Relaxed structures from a DFT study of these cases:
- an O vacancy with added H near the interface of amorphous Al2O3 on β-Ga2O3(-201)
- an O vacancy near the interface of amorphous Al2O3 on β-Ga2O3(-201)

They can include metastable forms and reference structures, such as a clean host or a free molecule. Learned potentials proposed many of the starting structures, and made any amorphous part.

A periodic cell (Al48Ga60HO161, charge +2, net moment 1 μB), relaxed in HSE06:
270
Lattice="10.5862 0 0 0.3246 10.5813 0 0 0 25.3893" pbc="T T T"
Al 0.471 9.948 0.013
Ga 5.985 8.685 0.114
Ga 3.689 6.669 0.192
Ga 9.884 2.267 0.335
Ga 7.846 0.141 0.416
Ga 1.69 4.257 0.4
O 3.376 4.867 0.82
O 5.456 6.954 0.799
O 0.99 2.698 1.079
O 6.228 4.008 1.141
O 0.392 5.527 1.083
O 7.604 9.088 1.067
O 4.776 9.939 1.128
O 9.602 0.469 1.187
O 3.887 1.909 1.226
O 8.393 6.141 1.182
O 6.659 1.406 1.293
O 2.641 7.678 1.313
O 10.498 8.492 1.337
O 1.853 10.431 1.312
O 8.851 3.372 1.455
Ga 4.345 3.759 2.046
Ga 6.472 5.881 1.998
Ga 3.223 9.281 2.144
Ga 2.08 1.613 2.193
Ga 1.051 7.178 2.229
Ga 8.706 8.02 2.177
Ga 5.084 0.788 2.388
Ga 7.282 2.888 2.452
Ga 9.398 4.944 2.472
Ga 10.861 10.109 2.617
O 4.955 5.301 3.11
O 2.777 3.208 3.167
O 7.139 7.362 3.192
O 3.316 0.392 3.278
O 5.507 2.533 3.31
O 9.896 6.72 3.279
O 7.671 4.629 3.351
O 1.524 8.844 3.408
O 0.639 1.084 3.48
O 2.074 6.042 3.452
O 4.293 8.204 3.48
O 9.284 9.434 3.488
O 8.316 1.771 3.64
O 10.52 3.948 3.608
O 6.442 10.28 3.578
Ga 3.801 6.485 3.913
Ga 6.002 8.546 3.995
Ga 7.814 0.095 4.131
Ga 10.017 2.268 4.126
Ga 1.669 4.358 4.055
Ga 3.139 0.566 5.098
Ga 5.354 2.702 5.136
Ga 9.749 6.903 5.131
Ga 7.566 4.739 5.179
Ga 1.452 8.95 5.228
O 4.831 1.022 5.69
O 7.05 3.07 5.758
O 9.229 5.248 5.755
O 0.833 7.322 5.765
O 3.116 9.479 5.804
O 4.202 3.863 5.922
O 1.481 4.516 5.936
O 6.38 5.924 5.918
O 3.686 6.613 5.855
O 10.871 10.201 5.933
O 7.694 0.174 6.026
O 2.052 1.75 5.963
O 9.854 2.402 5.992
O 5.908 8.77 5.999
O 8.6 8.072 6.058
Ga 5.911 0.013 6.794
Ga 4.83 5.349 6.949
Ga 7.035 7.364 6.907
Ga 4.083 8.257 6.877
Ga 9.395 9.615 6.902
Ga 0.504 1.189 6.969
Ga 8.115 2.052 7.021
Ga 2.66 3.295 6.957
Ga 10.277 4.167 6.983
Ga 1.869 6.239 6.965
O 2.529 7.801 7.933
O 9.306 0.766 7.981
O 6.53 1.41 7.963
O 0.91 2.92 7.995
O 8.721 3.588 8.009
O 3.102 5.051 7.984
O 0.323 5.686 7.998
O 5.299 7.174 7.983
O 4.724 10.01 8.082
O 1.522 0.069 8.182
O 3.732 2.236 8.171
O 5.904 4.311 8.196
O 8.061 6.447 8.23
O 10.269 8.551 8.218
Ga 3.089 0.681 8.821
Ga 5.418 2.641 8.796
Ga 7.575 4.765 8.83
Ga 9.767 6.872 8.807
Ga 1.395 8.966 8.792
H 5.197 9.792 8.902
Ga 9.2 0.913 9.86
Ga 0.772 3.062 9.87
Ga 2.98 5.146 9.871
Ga 5.19 7.228 9.888
Ga 7.381 9.35 9.935
O 0.319 1.351 10.369
O 2.494 3.453 10.373
O 4.686 5.559 10.407
O 6.891 7.657 10.417
O 9.074 9.798 10.393
O 3.104 0.652 10.644
O 8.024 2.105 10.606
O 5.292 2.752 10.644
O 10.201 4.25 10.626
O 4.026 8.456 10.591
O 1.275 9.093 10.633
O 6.142 10.549 10.578
O 7.472 4.885 10.678
O 1.834 6.344 10.655
O 9.68 6.997 10.659
Ga 1.335 0.293 11.658
Ga 6.471 1.535 11.659
Ga 3.519 2.424 11.691
Ga 8.661 3.649 11.664
Ga 5.7 4.527 11.729
Ga 0.261 5.769 11.694
Ga 2.462 7.873 11.667
Ga 10.099 8.725 11.694
Ga 4.623 9.986 11.685
Ga 7.902 6.618 11.752
O 1.965 1.826 12.627
O 4.116 3.97 12.644
O 8.518 8.191 12.645
O 10.689 10.298 12.61
O 4.724 1.165 12.711
O 6.924 3.289 12.732
O 6.312 6.074 12.689
O 2.877 9.612 12.667
O 7.518 0.426 12.795
O 9.714 2.566 12.806
O 1.304 4.672 12.832
O 9.121 5.42 12.772
O 0.689 7.54 12.788
O 5.696 8.895 12.82
O 3.475 6.841 12.928
Ga 9.2 0.902 13.36
Ga 0.804 3.011 13.407
Ga 7.365 9.351 13.443
Ga 2.958 5.157 13.468
Ga 5.16 7.27 13.489
Al 4.668 1.202 14.539
Al 2.791 9.728 14.453
Al 6.891 3.376 14.55
Al 9.142 5.496 14.611
Al 0.562 7.642 14.623
O 4.454 10.138 14.921
O 6.302 1.748 14.977
O 1.294 0.249 15.13
O 8.555 3.871 15.052
O 0.195 5.969 15.106
O 9.076 0.971 15.182
O 0.73 2.91 15.219
O 5.67 4.528 15.204
O 2.165 8.233 15.163
O 2.879 5.04 15.264
O 8.011 6.677 15.307
O 5.341 7.37 15.318
O 7.264 9.491 15.264
O 3.524 2.305 15.355
O 9.979 8.756 15.401
Al 6.44 6.067 15.928
Al 1.848 1.709 16.01
Al 7.3 0.683 16.13
Al 4.061 3.893 16.111
Al 9.64 2.738 16.22
Al 5.562 9.052 16.18
Al 10.491 10.356 16.18
Al 8.456 8.296 16.442
Al 1.365 5.158 16.46
O 5.628 0.136 17.043
O 7.962 2.278 17.033
Al 2.335 8.315 16.979
O 0.103 1.374 17.116
O 10.485 4.173 17.183
O 8.711 10.213 17.245
O 1.493 6.788 17.34
O 6.747 8.082 17.342
O 3.947 9.052 17.253
O 2.662 4.186 17.431
O 6.935 5.245 17.391
O 1.035 9.466 17.445
O 2.597 1.032 17.542
O 5.096 3.519 17.665
O 9.303 7.189 17.705
Al 4.086 0.141 17.916
Al 6.975 3.401 18.084
Al 1.072 0.43 18.284
Al 8.209 5.935 18.365
Al 3.818 4.117 18.731
Al 0.32 7.408 18.691
Al 7.783 0.516 18.84
Al 10.212 4.095 18.916
O 8.462 4.245 18.975
Al 6.624 8.255 19.119
O 6.625 1.902 19.154
O 10.691 5.738 19.553
O 2.106 7.902 19.614
O 4.366 0.435 19.663
O 4.173 5.56 19.671
O 7.477 6.79 19.723
O 4.923 8.333 19.718
O 7.54 9.614 19.719
O 9.128 0.671 19.911
O 0.453 2.861 19.855
O 10.304 8.575 19.921
O 1.155 0.168 19.951
O 3.484 2.931 19.996
Al 3.605 7.172 20.123
Al 5.214 2.056 20.269
Al 1.933 3.055 20.807
Al 1.234 9.099 20.833
Al 4.41 9.706 20.792
Al 10.522 1.265 20.902
Al 9.061 9.586 20.866
O 5.806 3.71 20.963
Al 5.029 5.293 21.337
Al 0.323 5.809 21.299
Al 7.986 6.479 21.393
O 1.661 4.646 21.658
O 9.242 5.226 21.844
O 4.087 6.854 21.809
O 2.909 9.415 21.76
O 1.563 1.815 21.947
O 8.651 8.014 21.916
O 10.599 10.227 21.927
O 5.413 1.464 21.969
O 0.908 7.303 22
O 6.407 6.233 22.08
O 5.52 9.315 22.102
O 9.491 2.197 22.252
O 8.144 10.506 22.354
Al 5.607 3.129 22.741
Al 6.155 0.057 22.751
O 4.291 4.402 22.765
Al 5.483 7.633 22.819
Al 8.893 3.729 22.897
Al 2.648 4.756 23.147
Al 9.268 0.632 23.206
O 7.192 3.691 23.477
Al 3.106 9.395 23.544
Al 1.734 1.713 23.663
Al 0.973 7.363 23.726
Al 8.624 8.31 23.65
O 6.921 7.971 23.992
O 3.048 0.52 24.098
O 2.057 3.403 24.136
O 2.177 6.11 24.225
O 9.86 7.053 24.247
O 4.263 8.136 24.199
O 1.532 8.938 24.271
O 0.239 1.027 24.367
O 5.272 2.414 24.398
O 9.732 4.144 24.432
O 9.415 9.729 24.424
O 6.189 10.493 24.514
O 8.256 1.68 24.705
Al 4.484 0.977 25.119
Al 6.821 2.883 25.11
Al 9.579 5.67 25.294

A periodic cell (Al48Ga60HO161, charge +2, net moment 1 μB), relaxed in HSE06:
270
Lattice="10.5862 0 0 0.3246 10.5813 0 0 0 25.3893" pbc="T T T"
Al 0.472 9.942 0.012
Ga 5.984 8.686 0.111
Ga 3.689 6.664 0.188
Ga 9.889 2.261 0.334
Ga 7.849 0.142 0.413
Ga 1.695 4.247 0.406
O 3.38 4.863 0.811
O 5.456 6.951 0.783
O 7.609 9.086 1.048
O 0.996 2.688 1.075
O 6.225 4.009 1.139
O 0.4 5.521 1.067
O 4.776 9.945 1.114
O 9.606 0.469 1.178
O 3.892 1.908 1.226
O 8.399 6.138 1.162
O 6.663 1.418 1.272
O 2.637 7.68 1.294
O 10.506 8.493 1.318
O 1.86 10.43 1.309
O 8.845 3.38 1.428
Ga 4.349 3.759 2.047
Ga 6.475 5.883 1.985
Ga 3.225 9.278 2.137
Ga 2.087 1.61 2.202
Ga 1.053 7.178 2.215
Ga 8.71 8.02 2.163
Ga 5.085 0.791 2.386
Ga 7.283 2.898 2.449
Ga 9.4 4.944 2.457
Ga 10.869 10.109 2.611
O 4.96 5.301 3.099
O 2.781 3.209 3.157
O 7.138 7.36 3.158
O 3.329 0.391 3.286
O 5.516 2.525 3.317
O 7.68 4.636 3.341
O 9.908 6.717 3.254
O 2.077 6.037 3.431
O 4.288 8.199 3.447
O 1.526 8.841 3.401
O 0.643 1.083 3.474
O 9.287 9.438 3.457
O 6.452 10.272 3.542
O 8.327 1.778 3.609
O 10.528 3.946 3.585
Ga 3.8 6.483 3.894
Ga 1.672 4.357 4.045
Ga 5.999 8.54 3.971
Ga 7.819 0.101 4.099
Ga 10.021 2.271 4.115
Ga 3.192 0.548 5.115
Ga 9.776 6.893 5.109
Ga 5.387 2.668 5.153
Ga 7.579 4.759 5.172
Ga 1.455 8.95 5.223
O 4.881 0.987 5.725
O 9.258 5.238 5.737
O 0.86 7.306 5.748
O 7.075 3.087 5.751
O 3.688 6.588 5.832
O 3.118 9.471 5.814
O 4.233 3.841 5.929
O 1.499 4.503 5.925
O 6.41 5.939 5.932
O 5.869 8.736 5.929
O 10.877 10.188 5.941
O 7.732 0.223 5.976
O 2.085 1.732 5.965
O 9.88 2.404 5.978
O 8.624 8.069 5.989
Ga 4.103 8.23 6.835
Ga 6.314 10.537 6.836
Ga 2.682 3.282 6.949
Ga 4.857 5.348 6.929
Ga 7.059 7.425 6.905
Ga 9.367 9.607 6.894
Ga 0.522 1.174 6.953
Ga 8.134 2.051 6.993
Ga 10.296 4.161 6.968
Ga 1.885 6.228 6.952
O 2.558 7.785 7.931
O 9.327 0.77 7.959
O 6.571 1.429 7.973
O 0.924 2.912 7.985
O 8.747 3.579 8.01
O 3.112 5.041 7.974
O 0.344 5.676 8.002
O 5.287 7.158 7.961
O 1.547 0.072 8.192
O 3.74 2.238 8.191
O 5.908 4.321 8.207
O 8.085 6.441 8.207
O 10.297 8.541 8.192
O 4.793 10.007 8.155
Ga 3.133 0.655 8.812
Ga 5.438 2.641 8.779
Ga 7.592 4.768 8.792
Ga 9.776 6.878 8.783
Ga 1.415 8.96 8.755
H 5.324 9.855 8.96
Ga 9.165 0.895 9.811
Ga 0.759 3.048 9.846
Ga 2.969 5.144 9.849
Ga 5.169 7.238 9.837
O 9.119 9.762 10.331
O 0.282 1.35 10.37
O 2.469 3.463 10.382
O 4.666 5.575 10.41
O 6.885 7.583 10.363
O 3.1 0.661 10.65
O 8.006 2.064 10.626
O 5.275 2.75 10.643
O 10.195 4.232 10.641
O 4.039 8.453 10.623
O 1.299 9.085 10.618
O 7.471 4.849 10.663
O 1.833 6.338 10.673
O 9.682 6.989 10.651
O 6.157 10.513 10.661
Ga 7.452 9.249 10.772
Ga 1.32 0.309 11.639
Ga 8.652 3.602 11.63
Ga 10.175 8.723 11.63
Ga 6.434 1.563 11.686
Ga 3.492 2.435 11.68
Ga 5.669 4.523 11.71
Ga 0.252 5.761 11.687
Ga 7.881 6.531 11.697
Ga 2.485 7.865 11.651
Ga 4.58 10.009 11.714
O 8.344 8.339 12.401
O 1.944 1.831 12.626
O 4.096 3.973 12.645
O 10.686 10.291 12.605
O 4.7 1.179 12.734
O 6.907 3.282 12.731
O 6.301 6.056 12.69
O 2.861 9.617 12.674
O 7.503 0.393 12.786
O 9.687 2.566 12.822
O 9.108 5.47 12.777
O 0.638 7.553 12.8
O 5.702 8.893 12.823
O 1.279 4.682 12.851
O 3.456 6.849 12.951
Ga 9.194 0.89 13.355
Ga 0.784 3.014 13.405
Ga 2.94 5.158 13.471
Ga 5.153 7.257 13.487
Ga 7.323 9.37 13.56
Al 2.775 9.736 14.459
Al 4.648 1.213 14.557
Al 6.882 3.383 14.551
Al 9.132 5.513 14.611
Al 0.548 7.653 14.635
O 4.444 10.14 14.923
O 6.292 1.748 14.975
O 8.545 3.89 15.045
O 1.278 0.261 15.132
O 10.768 5.981 15.117
O 9.052 0.965 15.176
O 0.713 2.919 15.22
O 5.662 4.536 15.207
O 2.146 8.246 15.175
O 2.867 5.048 15.268
O 7.998 6.708 15.289
O 5.338 7.382 15.319
O 7.252 9.496 15.333
O 3.508 2.316 15.37
O 9.949 8.769 15.395
Al 6.436 6.075 15.927
Al 1.828 1.721 16.019
Al 4.05 3.905 16.12
Al 7.284 0.717 16.165
Al 9.63 2.762 16.219
Al 5.531 9.055 16.217
Al 10.479 10.371 16.176
Al 1.357 5.169 16.467
Al 8.446 8.312 16.483
O 5.598 0.154 17.048
O 7.948 2.309 17.014
Al 2.313 8.328 16.995
O 0.082 1.389 17.113
O 10.476 4.184 17.188
O 1.476 6.798 17.343
O 3.926 9.064 17.264
O 8.694 10.233 17.267
O 2.656 4.199 17.438
O 6.942 5.255 17.385
O 6.731 8.089 17.364
O 1.012 9.484 17.441
O 2.573 1.044 17.549
O 5.092 3.532 17.669
O 9.293 7.196 17.714
Al 4.061 0.159 17.93
Al 6.968 3.411 18.089
Al 1.043 0.445 18.293
Al 8.206 5.937 18.378
Al 3.813 4.125 18.738
Al 0.315 7.405 18.708
Al 7.777 0.507 18.872
Al 10.207 4.094 18.923
O 8.456 4.244 18.978
O 6.625 1.902 19.149
Al 6.613 8.252 19.143
O 10.682 5.737 19.558
O 2.098 7.904 19.606
O 4.358 0.444 19.669
O 4.169 5.568 19.671
O 7.471 6.788 19.734
O 4.91 8.339 19.72
O 7.535 9.609 19.737
O 0.456 2.857 19.85
O 9.135 0.669 19.915
O 10.299 8.576 19.925
O 1.154 0.166 19.955
O 3.482 2.935 19.995
Al 3.596 7.177 20.131
Al 5.213 2.062 20.273
Al 1.932 3.055 20.81
Al 1.229 9.098 20.841
Al 4.406 9.712 20.799
Al 10.525 1.261 20.915
Al 9.063 9.582 20.885
O 5.807 3.714 20.956
Al 5.026 5.295 21.34
Al 0.319 5.806 21.307
Al 7.983 6.477 21.406
O 1.659 4.646 21.657
O 9.239 5.221 21.842
O 4.085 6.855 21.81
O 2.907 9.412 21.76
O 1.563 1.814 21.947
O 8.652 8.01 21.923
O 10.601 10.223 21.93
O 5.417 1.466 21.965
O 0.909 7.305 21.994
O 6.403 6.232 22.084
O 5.525 9.316 22.096
O 9.493 2.193 22.246
O 8.147 10.512 22.346
Al 6.159 0.058 22.749
Al 5.609 3.128 22.745
O 4.289 4.398 22.758
Al 5.482 7.637 22.823
Al 8.892 3.722 22.898
Al 2.648 4.753 23.149
Al 9.266 0.634 23.215
O 7.193 3.687 23.478
Al 3.106 9.397 23.546
Al 1.737 1.712 23.665
Al 0.979 7.363 23.723
Al 8.627 8.301 23.661
O 6.921 7.969 23.987
O 3.052 0.521 24.093
O 2.06 3.401 24.134
O 2.186 6.115 24.213
O 9.866 7.045 24.238
O 4.265 8.142 24.192
O 1.533 8.939 24.264
O 0.242 1.024 24.361
O 5.273 2.411 24.395
O 9.744 4.139 24.417
O 9.418 9.725 24.417
O 6.192 10.493 24.506
O 8.264 1.672 24.688
Al 4.487 0.972 25.121
Al 6.822 2.871 25.117
Al 9.585 5.66 25.284

A periodic cell (Al48Ga60HO161, net moment 1 μB), relaxed in HSE06:
270
Lattice="10.5862 0 0 0.3246 10.5813 0 0 0 25.3893" pbc="T T T"
Al 0.465 9.934 0.021
Ga 5.976 8.682 0.111
Ga 3.682 6.657 0.203
Ga 9.879 2.248 0.341
Ga 7.837 0.14 0.412
Ga 1.689 4.237 0.423
O 3.378 4.854 0.798
O 5.453 6.944 0.767
O 7.607 9.076 1.031
O 0.989 2.671 1.062
O 6.221 4.009 1.135
O 0.4 5.513 1.062
O 4.768 9.948 1.095
O 9.593 0.462 1.171
O 3.885 1.905 1.22
O 8.396 6.128 1.162
O 6.655 1.422 1.255
O 2.619 7.684 1.28
O 10.489 8.492 1.316
O 1.844 10.423 1.301
O 8.834 3.369 1.421
Ga 6.46 5.881 1.999
Ga 4.341 3.76 2.059
Ga 3.216 9.273 2.146
Ga 2.074 1.603 2.207
Ga 1.047 7.18 2.237
Ga 8.695 8.02 2.179
Ga 5.07 0.79 2.398
Ga 7.279 2.885 2.459
Ga 9.391 4.937 2.471
Ga 10.844 10.106 2.622
O 2.763 3.212 3.142
O 4.942 5.307 3.097
O 7.126 7.358 3.152
O 3.309 0.386 3.27
O 5.506 2.531 3.305
O 7.673 4.619 3.343
O 9.897 6.713 3.262
O 2.078 6.032 3.437
O 4.293 8.189 3.429
O 1.504 8.831 3.39
O 0.627 1.079 3.467
O 9.262 9.441 3.471
O 6.447 10.262 3.526
O 8.318 1.754 3.624
O 10.522 3.928 3.586
Ga 3.797 6.487 3.953
Ga 5.993 8.535 4.007
Ga 1.667 4.354 4.072
Ga 7.789 0.09 4.168
Ga 10.012 2.257 4.153
Ga 3.155 0.546 5.114
Ga 9.756 6.886 5.13
Ga 5.361 2.689 5.15
Ga 7.577 4.717 5.182
Ga 1.44 8.939 5.222
O 4.859 1 5.659
O 9.246 5.224 5.745
O 3.108 9.446 5.746
O 7.066 3.048 5.751
O 0.841 7.303 5.756
O 4.207 3.85 5.937
O 1.488 4.5 5.944
O 6.382 5.896 5.899
O 3.677 6.62 5.874
O 5.936 8.723 5.947
O 10.87 10.195 5.942
O 2.058 1.738 5.962
O 9.861 2.385 6.009
O 8.618 8.057 6.047
O 7.668 0.165 6.054
Ga 7.029 7.356 6.866
Ga 9.379 9.612 6.9
Ga 6.172 10.568 6.884
Ga 0.53 1.168 6.998
Ga 8.109 2.035 7.04
Ga 2.676 3.263 6.983
Ga 10.288 4.157 6.994
Ga 4.825 5.366 6.951
Ga 1.893 6.241 6.965
Ga 4.103 8.351 6.959
O 9.314 0.76 8.002
O 6.532 1.423 7.992
O 0.915 2.914 8.005
O 8.721 3.588 8.018
O 3.101 5.033 7.998
O 0.329 5.688 8.002
O 5.306 7.133 7.973
O 2.524 7.796 7.959
O 4.75 9.906 7.972
O 1.559 0.068 8.217
O 3.733 2.186 8.203
O 5.894 4.314 8.209
O 8.051 6.458 8.229
O 10.251 8.563 8.236
H 7.392 9.315 8.275
Ga 3.252 0.508 8.779
Ga 5.406 2.645 8.804
Ga 7.568 4.773 8.82
Ga 9.761 6.873 8.797
Ga 1.386 8.973 8.791
Ga 9.199 0.908 9.872
Ga 0.793 3.048 9.87
Ga 2.986 5.157 9.874
Ga 5.183 7.259 9.853
Ga 7.338 9.387 9.898
O 0.311 1.356 10.403
O 2.498 3.47 10.406
O 4.683 5.591 10.431
O 6.865 7.698 10.444
O 9.037 9.815 10.438
O 3.125 0.639 10.636
O 8.039 2.111 10.639
O 10.22 4.241 10.646
O 4.014 8.445 10.626
O 1.258 9.094 10.646
O 5.857 0.005 10.652
O 5.299 2.777 10.665
O 7.475 4.901 10.684
O 1.834 6.342 10.681
O 9.668 6.999 10.664
Ga 1.353 0.287 11.639
Ga 4.636 9.991 11.649
Ga 6.481 1.542 11.671
Ga 3.532 2.418 11.677
Ga 8.668 3.659 11.662
Ga 5.698 4.539 11.721
Ga 0.259 5.772 11.691
Ga 7.893 6.638 11.73
Ga 2.461 7.878 11.671
Ga 10.086 8.74 11.685
O 1.977 1.821 12.636
O 10.703 10.299 12.631
O 4.725 1.186 12.732
O 6.928 3.304 12.746
O 4.122 3.973 12.664
O 6.32 6.077 12.71
O 8.522 8.187 12.672
O 2.875 9.617 12.677
O 9.711 2.586 12.839
O 9.119 5.427 12.78
O 0.68 7.545 12.796
O 5.68 8.919 12.85
O 7.519 0.456 12.853
O 1.295 4.687 12.862
O 3.464 6.853 12.96
Ga 9.217 0.909 13.36
Ga 0.817 3.01 13.398
Ga 7.363 9.363 13.427
Ga 2.962 5.16 13.465
Ga 5.16 7.279 13.477
Al 2.79 9.737 14.447
Al 4.665 1.215 14.535
Al 6.887 3.385 14.546
Al 9.141 5.5 14.603
Al 0.558 7.649 14.611
O 4.446 10.157 14.948
O 6.294 1.765 15.007
O 1.293 0.249 15.149
O 8.546 3.881 15.077
O 0.189 5.981 15.121
O 9.085 0.986 15.194
O 0.735 2.912 15.223
O 5.667 4.534 15.218
O 2.159 8.244 15.167
O 2.877 5.047 15.271
O 8.016 6.681 15.323
O 5.342 7.377 15.32
O 7.265 9.497 15.265
O 3.523 2.313 15.37
O 9.983 8.762 15.408
Al 6.438 6.074 15.925
Al 1.851 1.715 16.014
Al 7.306 0.681 16.122
Al 4.059 3.902 16.111
Al 9.643 2.736 16.214
Al 5.565 9.058 16.172
Al 10.498 10.362 16.179
Al 8.457 8.3 16.434
Al 1.364 5.164 16.453
Al 2.334 8.319 16.972
O 5.637 0.13 17.061
O 0.107 1.378 17.126
O 7.971 2.268 17.059
O 10.487 4.176 17.186
O 8.716 10.213 17.242
O 1.499 6.792 17.347
O 6.751 8.084 17.343
O 3.946 9.05 17.259
O 2.659 4.19 17.438
O 6.927 5.253 17.397
O 2.6 1.034 17.548
O 1.035 9.465 17.454
O 5.094 3.522 17.673
O 9.306 7.196 17.708
Al 4.087 0.139 17.913
Al 6.974 3.406 18.086
Al 1.073 0.431 18.287
Al 8.205 5.947 18.362
Al 3.814 4.12 18.733
Al 0.323 7.418 18.691
Al 7.788 0.533 18.824
Al 10.214 4.105 18.915
O 8.463 4.258 18.975
Al 6.627 8.269 19.115
O 6.624 1.913 19.161
O 10.696 5.745 19.555
O 2.105 7.907 19.62
O 4.362 0.441 19.661
O 4.17 5.564 19.668
O 7.477 6.804 19.722
O 4.922 8.34 19.709
O 7.544 9.629 19.709
O 9.135 0.682 19.896
O 0.454 2.872 19.857
O 10.303 8.583 19.92
O 1.159 0.174 19.954
O 3.479 2.937 19.999
Al 3.607 7.178 20.118
Al 5.211 2.063 20.27
Al 1.929 3.063 20.815
Al 1.23 9.103 20.84
Al 4.411 9.711 20.79
Al 10.52 1.27 20.904
Al 9.059 9.601 20.865
O 5.802 3.715 20.962
Al 5.025 5.296 21.34
Al 0.319 5.815 21.302
Al 7.984 6.49 21.393
O 1.659 4.654 21.661
O 9.235 5.23 21.833
O 4.092 6.861 21.799
O 2.913 9.421 21.759
O 1.561 1.821 21.95
O 8.647 8.024 21.917
O 10.597 10.234 21.917
O 5.405 1.468 21.963
O 0.902 7.314 21.996
O 6.405 6.235 22.074
O 5.538 9.317 22.079
O 9.49 2.202 22.238
O 8.144 10.532 22.326
Al 6.159 0.063 22.742
Al 5.602 3.128 22.75
O 4.285 4.403 22.759
Al 5.483 7.643 22.818
Al 8.885 3.728 22.896
Al 9.261 0.639 23.212
Al 2.643 4.754 23.159
O 7.187 3.686 23.477
Al 3.103 9.402 23.548
Al 1.731 1.713 23.671
Al 0.975 7.364 23.726
Al 8.626 8.296 23.661
O 6.918 7.968 23.979
O 3.049 0.524 24.09
O 2.053 3.402 24.135
O 2.188 6.125 24.203
O 9.863 7.041 24.235
O 4.266 8.153 24.177
O 1.526 8.943 24.255
O 0.235 1.02 24.354
O 5.269 2.406 24.393
O 9.736 4.148 24.406
O 9.415 9.723 24.402
O 6.193 10.492 24.494
O 8.26 1.666 24.676
Al 4.486 0.963 25.131
Al 6.815 2.868 25.129
Al 9.583 5.658 25.292
